Simulation summary

Na₄PdPtH₄ (Cmmm, no. 65); r²SCAN; electronic density of states near the Fermi level (within about 0.2 eV) 0.050 states/eV per atom
Si₇C (P4̄m2, no. 115), biaxially strained by -1.6% in the (110) plane; r²SCAN; volume per atom 17 Å³ per atom
NiAlGe (F4̄3m, no. 216), +2.4% [110] uniaxial strain; rev-vdW-DF2 (remark: without LO-TO splitting); highest optical phonon frequency at Γ 269 cm-1
SrCaSc₄O₈ (F4̄3m, no. 216); r²SCAN; D_calc 3.759 g/cm³; average nearest-neighbor distance 2.151 Å; a-axis lattice constant 9.164 Å; average bond length from Ca to its 4 closest atoms 2.240 Å; average bond length from Sr to its 4 closest atoms 2.306 Å
AcLaTl2Se4 (P2/m); HSE; a-axis lattice constant 7.774 Å; b 4.487 Å; unit cell dimension c 8.123 Å; D_calc 6.743 g/cm³; average nearest-neighbor distance 3.135 Å; angle between the a and c axes of the conventional cell 108.6 degrees
BaCdGa₂Al (I4̄m2, no. 119); GGA-PBEsol (remark: without LO-TO splitting); highest optical phonon frequency at Γ 225 cm-1
CuInSnTe₄ (I4̄, no. 82); GGA-PBEsol; ΔEf -0.2 eV per atom
ScCuSnS₃ (Ama2, no. 40); PET-OMat-S (machine-learned potential); shear modulus (VRH average) 17.84 GPa; VRH Young's modulus 46.91 GPa; Poisson's ratio (Hill) 0.315; vL (polycrystal) 3.850 km/s; aggregate shear-wave velocity VS 2.003 km/s; Debye temperature from elastic constants 245.3 K
HfSi₅C₆ (R3, no. 146), biaxially strained by -3% in the (0001) plane; r²SCAN (remark: without LO-TO splitting); highest optical phonon frequency at Γ 929 cm-1
Rh₂Cd₃AuZn₆ (I4mm, no. 107); PET-OMat-S (machine-learned potential); bulk modulus 83 GPa
Cs₃Ag₂Cl₂Br₃ (I4/mmm, no. 139), -2% [110] uniaxial strain; DD-r2SCANH+SOC; calculated energy gap 5.4 eV
KBiW₂O₈ (I4̄, no. 82); GGA-PBEsol (remark: doubtful: two programs disagree under PBEsol); directional harmonic mean hole mass ⟨1/mh*⟩⁻¹ 2.188 m_0